{"compound": "ordered Sc0.2Al0.4Ga0.4N", "space_group": "R3m", "method": "r2SCAN", "calculated band gap Eg [eV]": 2.95}
{"compound": "lanthanum silver oxide (La2Ag2O5)", "space_group": "C2/m", "system": "(100) plane strained biaxially by -4.5%", "method": "LDA", "electronic DOS in a window of about ±0.2 eV centered on the Fermi energy [states/eV per atom]": 0.300}
{"compound": "NbW2S4Te2", "space_group": "Cm", "method": "PBEsol+DMFT", "largest persistent d-electron local moment in the paramagnet [μB]": 0.088, "highest instantaneous on-site magnetic moment of the d electrons [μB]": 1.686, "quasiparticle mass renormalization": 1.033}
{"compound": "strontium tin oxide (Sr2SnO4)", "space_group": "Cmce", "system": "pressure: 2.5 GPa", "method": "HSE06", "remark": "without LO-TO splitting", "ω_max(Γ) [cm⁻¹]": 793}
{"compound": "ordered AuInSe0.5S1.5", "space_group": "Cm", "method": "r2SCAN", "lowest Γ-point phonon frequency excluding acoustic modes (imaginary reported as negative) [cm⁻¹]": 45.69}
{"compound": "lanthanum zinc silicide (LaZnSi)", "space_group": "I-4m2", "method": "PBEsol", "basal-plane ρλ [10⁻¹⁶ Ω m²]": 24.77, "Poisson's ratio (Hill)": 0.212, "aggregate compressional wave velocity VP [km/s]": 5.201, "speed of sound (shear waves, polycrystal) [km/s]": 3.145, "Debye temperature (elastic) [K]": 371.9}
{"compound": "intermetallic Pt3Al", "space_group": "Pm-3m", "system": "(001) biaxial strain, ε∥ = -3.6%, ε⊥ = 0", "method": "MEAM (force field)", "strain energy [meV atom⁻¹]": 79.77, "average in-plane stress (tensile positive) [GPa]": -27.23}
{"compound": "intermetallic Y3AgGa2", "space_group": "P4/mmm", "system": "in the Sc3AgGa2 lattice", "method": "HSE06", "lowest Γ-point phonon frequency excluding acoustic modes (imaginary reported as negative) [cm⁻¹]": 98.63}
{"compound": "γ′-Ni3Al", "space_group": "Pm-3m", "system": "+1% uniaxial deformation along [001]", "method": "r2SCAN", "net spin moment [μB/atom]": 0.22, "measured": "unstrained Ni3Al (L12, Pm-3m): saturation moment per atom 0.0575 μB"}
{"compound": "intermetallic CrMn2Ga", "space_group": "Fm-3m", "method": "r2SCAN", "remark": "doubtful: the run may have ended in a false, metastable or unconverged electronic or spin state", "a-axis length [Å]": 6.267, "density ρ [g/cm³]": 6.250, "⟨dNN⟩ [Å]": 2.714}
{"compound": "lanthanum lutetium oxide (LaLuO3)", "space_group": "P-6m2", "method": "HSE06", "calculated band gap Eg [eV]": 3.15, "measured": "LaLuO3 (perovskite, Pnma): optical gap 5.6 eV"}
{"compound": "calcium copper boride (CaCu3B)", "space_group": "P4mm", "method": "r2SCAN", "lowest Γ-point phonon frequency excluding acoustic modes (imaginary reported as negative) [cm⁻¹]": 82.15}
{"compound": "bismuth selenide (Bi2Se3)", "space_group": "R-3c", "method": "r2SCAN", "lowest Γ-point phonon frequency excluding acoustic modes (imaginary reported as negative) [cm⁻¹]": 30.88}
{"compound": "AlB2-type TiB2", "space_group": "P6/mmm", "system": "+2.4% biaxial strain in the (10-10) plane, other dimensions held", "method": "PET-MAD-S 1.6 (machine-learned potential)", "remark": "without LO-TO splitting", "ω_max(Γ) [cm⁻¹]": 786}
{"compound": "In3P2As", "space_group": "P-3m1", "system": "+1% [0001] uniaxial strain, lateral dimensions fixed", "method": "PBEsol", "ab-plane electron-phonon resistivity at 300 K [uOhm cm]": 31.85, "c-axis resistivity due to electron-phonon scattering at 300 K [uOhm cm]": 31.83, "electron-phonon mass enhancement parameter λ": 0.938, "electron MFP at 300 K [nm]": 3.739}
{"compound": "ordered Ge0.5Sn0.5PbC", "space_group": "P3m1", "method": "PET-OMat-S (machine-learned potential)", "remark": "without LO-TO splitting", "ω_max(Γ) [cm⁻¹]": 573}